Calculated properties

Q: What does DFT-r2SCAN give for orthorhombic HfCo3 intermetallic in Cmcm, orthorhombic?
A: The mass density is 11.39 g/cm3, the atomization energy per atom is 5.23 eV/atom and the total density of states (TDOS) at EF is 0.661 per eV per atom.